r²SCAN+rVV10 run on (NH4)2Cu(C2O4)2 (space group P21/c) (remark: the magnetic order is undecided) finished: largest atomic magnetic moment = 0.67 μ_B, magnetic polarization J = 0.06 T, E(lowest non-FM order) − E(FM) = 0.0 meV per magnetic atom
DFT-r2SCAN run on TiFeSi (space group P-62m) finished: bulk modulus = 159 GPa
DFT-r2SCAN run on ZrHfN (space group Pmn21) finished: cell volume per atom = 15.7 Å^3/atom
DFT-HSE06 run on Ba3Al3N5 (space group P-1) finished: calculated band-gap energy = 2.80 eV
DFT-r2SCAN run on GaFe6 (space group C2/m), (0 1 0)-oriented surface finished: surface energy σ = 2.29 J/m2
r²SCAN+rVV10 run on AuInI4 (space group I-4), (100) surface finished: surface energy σ = 0.14 J/m2
DFT-r2SCAN run on CaRh2Ge2 (space group I4/mmm) finished: bulk modulus = 113 GPa
r²SCAN, harmonic run on AlGaCu2S4 (space group I-4) finished: lowest zone-center optical phonon frequency from r2SCAN (imaginary modes shown as negative) = 83 1/cm, maximum Γ-point phonon frequency ω_max (r²SCAN, no non-analytic term correction) = 437 1/cm, lowest r2SCAN vibrational frequency among modes that double the unit cell (negative for an imaginary mode) = 68 1/cm, frequency of the most unstable phonon mode from r2SCAN (negative, or 0 if all modes are stable) = 0 1/cm, highest phonon frequency calculated with r2SCAN = 469 1/cm, mean vibrational frequency from the r²SCAN functional = 235 1/cm
derived from DFT (r²SCAN) run on Zn2Sb2O7 (space group C2/c) finished: r²SCAN bandgap before the G₀W₀ correction = 2.32 eV
DFT-r2SCAN run on ZrAg4Se4 (space group I-42m) finished: cell volume per atom = 26.1 Å^3/atom
DFT-r2SCAN run on GaMnB (space group Cmcm) finished: cell volume per atom = 10.9 Å^3/atom
r²SCAN+rVV10 run on HfEuF7 (space group P21) finished: modulus of rigidity = 29 GPa, Young's modulus = 67 GPa